Simulation summary

## MgPd7Te2 in Fmmm, Br substituting for Te, 1 in 6
r2SCAN results
DOS near E<sub>F</sub> (about ±0.4 eV): 0.461 states/eV per atom

## SnS in Amm2, #38, aluminum replacing tin (Al<sub>Sn</sub>) (4-fold site), 8.33% Al substitution
r2SCAN+rVV10 results
DOS near E<sub>F</sub> (about ±0.4 eV): 0.165 states/eV per atom

## ordered ZnS<sub>0.625</sub>Te<sub>0.375</sub> in Cm, #8, neutral missing sulfur atom (v<sub>S</sub>) (site 4 of 5), 32-atom supercell, elemental reference states
r2SCAN results
defect formation energy: 3.83 eV

## YRhAu2 in I4/mmm
PET-OMat-S (machine-learned potential) results
ΔE<sub>f</sub>: -0.67 eV atom⁻¹

## MnIn<sub>4</sub>CuSe<sub>8</sub> in R3m, #160, neutral interstitial indium (In<sub>i</sub>), 28-atom supercell, elemental reference states
SevenNet-0 (machine-learned potential) results
defect formation energy: -0.14 eV

## CsClF<sub>6</sub> in R-3m, #166
r2SCAN results
remark: doubtful
average electron effective mass: 2.34 m0

## K<sub>2</sub>TeBr<sub>4</sub>I<sub>2</sub> (001) in C2/m, #12, 6.4 Å slab
HSE06 results
calculated direct gap E<sub>g</sub>,dir: 2.868 eV

## Al<sub>4</sub>Ga<sub>3</sub>P<sub>4</sub>As<sub>3</sub> in R3m, #160, antimony replacing phosphorus (Sb<sub>P</sub>) (site 2 of 4), substituted fraction x = 1/12
PBEsol results
substitution energy E<sub>sub</sub>: 0.88 eV

## TaBa<sub>3</sub>NaO<sub>6</sub> in R-3c, #167, zirconium replacing tantalum (Zr<sub>Ta</sub>), substituted fraction x = 1/4
HSEsol results
calculated widest DOS gap near the Fermi level E<sub>F</sub>: 4.758 eV
calculated E<sub>gap</sub> (HOMO-LUMO): 0.000 eV
total magnetization of the cell: 1 μB
max. atomic spin moment m<sub>s</sub>: 0.130 μB

## AlGaTi<sub>4</sub>N<sub>2</sub> in P-6m2, #187, neutral missing aluminum atom (v<sub>Al</sub>), calculated in a cell of 32 atoms
r2SCAN results
DOS near E<sub>F</sub> (about ±0.4 eV): 0.507 states/eV per atom

## KH<sub>2</sub>MnPO<sub>5</sub> in Pmn2<sub>1</sub>, #31
mTASK results
remark: not the ground state
max. atomic spin moment m<sub>s</sub>: 4.704 μB

## SnCd<sub>4</sub>S<sub>4</sub>Se (11-20) in R3m, #160, 7.8 Å slab
HSE06 results
ionisation energy: 5.24 eV

## CaCoNiGe2 in I-4m2, neutral Ge vacancy, 25-atom cell
HSE06 results
DOS near E<sub>F</sub> (about ±0.4 eV): 0.355 states/eV per atom
spin polarisation near the Fermi level: 4.34 %
total magnetization of the cell: 7.811 μB
max. atomic spin moment m<sub>s</sub>: 1.906 μB

## YCd2SbO6 in R3, Sn substituting for Sb, 1 in 4
PBE0 results
remark: doubtful: the cell isn't fully relaxed
calculated widest DOS gap near the Fermi level E<sub>F</sub>: 3.245 eV
calculated E<sub>gap</sub> (HOMO-LUMO): 0.000 eV
total magnetization of the cell: 1 μB
max. atomic spin moment m<sub>s</sub>: 0.199 μB

## La2WO6 in P21/c, S substituting for O (site 2 of 3), 1 in 24
PBEsol results
calculated widest DOS gap near the Fermi level E<sub>F</sub>: 2.344 eV
calculated E<sub>gap</sub> (HOMO-LUMO): 2.344 eV

## Al<sub>4</sub>CaSrPo<sub>8</sub> in P422, #89
PBEsol results
ΔE<sub>f</sub>: -0.52 eV atom⁻¹

## Bi<sub>2</sub>NiF<sub>8</sub>, tin replacing bismuth (Sn<sub>Bi</sub>) in a sheet, substituted fraction x = 1/6
HISS results
remark: not the ground state
calculated E<sub>gap</sub> (HOMO-LUMO): 2.506 eV
total magnetization of the cell: 7 μB
max. atomic spin moment m<sub>s</sub>: 1.812 μB

## Ga<sub>3</sub>Zr<sub>10</sub>Sb<sub>3</sub> in P-62m, #189, neutral missing gallium atom (v<sub>Ga</sub>), calculated in a cell of 32 atoms
mBEEF results
DOS near E<sub>F</sub> (about ±0.4 eV): 0.694 states/eV per atom

## SnZn<sub>2</sub>SiAs<sub>4</sub> in I-42m, #121, neutral interstitial silicon (Si<sub>i</sub>), calculated in a cell of 32 atoms
HSE06 results
remark: doubtful
total magnetization of the cell: 0.250 μB
max. atomic spin moment m<sub>s</sub>: 0.028 μB

## CsSiTe<sub>3</sub> in Cc, #9, bismuth replacing tellurium (Bi<sub>Te</sub>) (site 2 of 6), substituted fraction x = 1/24
PBEsol+D3 results
total magnetization of the cell: 1 μB
max. atomic spin moment m<sub>s</sub>: 0.578 μB

## D022 Ni<sub>3</sub>W
MACE-MPA-0 (machine-learned potential) results
cell volume per atom: 12.0 Å^3/atom

## Zn<sub>2</sub>AgMg (100) in I-4m2, #119, 4.1 Å slab
LDA results
remark: doubtful
DOS near E<sub>F</sub> (about ±0.2 eV): 0.303 states/eV per atom

## Pb<sub>6</sub>S<sub>5</sub>Te in P2/m, #10
MACE-MPA-0 (machine-learned potential) results
ΔE<sub>f</sub>: -0.50 eV atom⁻¹

## LaPd2ZnHg in F222
r2SCAN+SOC results
remark: doubtful: it includes the strain energy of another functional's geometry
enthalpy of mixing ΔH<sub>mix</sub> from the I4/mmm end members LaPd<sub>2</sub>Zn<sub>2</sub> and LaPd<sub>2</sub>Hg<sub>2</sub>: 17.16 meV/atom

## Tl<sub>5</sub>ScS<sub>4</sub> in C2/m, #12, freestanding sheet, 2-layer stack
r2SCAN+rVV10 results
calculated direct gap E<sub>g</sub>,dir: 1.746 eV

## Pd<sub>6</sub>S in P-31c, #163, platinum replacing palladium (Pt<sub>Pd</sub>), substituted fraction x = 1/36
LDA results
DOS near E<sub>F</sub> (about ±0.4 eV): 0.679 states/eV per atom

## Zr<sub>2</sub>Hf<sub>3</sub>C<sub>2</sub>N<sub>3</sub> in Cm, #8, neutral antisite nitrogen on the carbon sublattice (N<sub>C</sub>) (next to 6 Hf), calculated in a cell of 30 atoms
PBEsol results
DOS near E<sub>F</sub> (about ±0.4 eV): 0.250 states/eV per atom

## FeLaO<sub>3</sub> in Imma, #74
r2SCAN results
lattice parameter a: 5.537 angstrom
b: 7.872 angstrom
cell length c: 5.608 angstrom

## Rh<sub>6</sub>BaGe<sub>4</sub> in P-6m2, #187, neutral interstitial germanium (Ge<sub>i</sub>), 33-atom supercell, elemental reference states
PBEsol results
defect formation energy: 3.14 eV

## ordered MgIn<sub>0.8</sub>Ga<sub>0.2</sub> in P4/mmm, #123, cadmium replacing indium (Cd<sub>In</sub>) (site 2 of 2), substituted fraction x = 1/16
r2SCAN results
lattice parameter a: 3.196 angstrom
cell length c: 21.32 angstrom
average bond length at the dopant site (12 nearest neighbors): 3.159 angstrom
lattice volume change on a per-atom basis: -0.456 %

## ordered CdS<sub>0.75</sub>Te<sub>0.25</sub> in Cm, #8
PBEsol results
cell volume per atom: 27.0 Å^3/atom

## Ir<sub>4</sub>ZrHf<sub>3</sub>Ca<sub>2</sub> in C222, #21
HSE06 results
remark: doubtful: it includes the strain energy of another functional's geometry
enthalpy of mixing ΔH<sub>mix</sub> from the I4/mmm end members CaHf<sub>2</sub>Ir<sub>2</sub> and CaZr<sub>2</sub>Ir<sub>2</sub>: 0.554 meV/atom